Simulation summary

1. AlF3/α-AlF3(01-12) with one AlF3 unit added, reaction AlI* + F* + HI(g) → AlI2* + HF(g) at the added Al atom (originally bonded to 5 F), surface area of 1.92 nm² per cell: rev-vdW-DF2//r2SCAN+rVV10 (remark: not checked against measurements; a state may be metastable) reaction energy of the ligand's uptake 0.56 eV
2. bare a-HfO2, reaction Hf(hfac)3* + Hhfac(g) → Hf(hfac)4* + H* (on O) at a top Hf atom (originally bonded to 5 O), surface area of 1.19 nm² per cell: RPBE//r2SCAN+rVV10 (remark: not checked against measurements; a state may be metastable; crowded by its periodic images; one patch of a glass that a learned potential made) reaction energy of the ligand's uptake 0.65 eV
3. ZnF2 (110) surface, reaction Zn* + F* + HCOOH(g) → Zn(HCOO)* + HF(g) at a top Zn atom (originally bonded to 5 F), surface area of 1.65 nm² per cell: RPBE//r2SCAN+rVV10 (remark: not checked against measurements) reaction energy of the ligand's uptake -0.02 eV
4. fluorinated α-Al2O3(0001) with 15.3 F/nm², reaction AlCl2* + F* + SiCl4(g) → AlCl3* + SiFCl3(g) at a top Al atom (originally bonded to 3 O and 3 F), surface area of 1.37 nm² per cell: ωB97M-V//r2SCAN+rVV10 (remark: not checked against measurements; a state may be metastable) reaction energy of the ligand's uptake 0.81 eV
5. F-terminated m-ZrO2(-111) (18.0 F nm⁻²), reaction ZrBr3* + F* + HBr(g) → ZrBr4* + HF(g) at a top Zr atom (originally bonded to already come out onto the surface, 6.4 Å from its site, and has 6 F), on a reconstructed surface, cell area 1.33 nm²: ωB97M-V//r2SCAN+rVV10 (remark: not checked against measurements; a state may be metastable; includes a rearrangement of the surface; the surface has many rebuilt forms, and lower ones may exist; the surface is metastable, as it has a lower form) reaction energy of the ligand's uptake 0.40 eV
6. β-ZrF4(100), reaction ZrCl3* + F* + HCl(g) → ZrCl4* + HF(g) at a top Zr atom (originally bonded to 6 F), 1.54 nm² cell: rev-vdW-DF2//r2SCAN+rVV10 (remark: not checked against measurements; a state may be metastable) reaction energy of the ligand's uptake 0.76 eV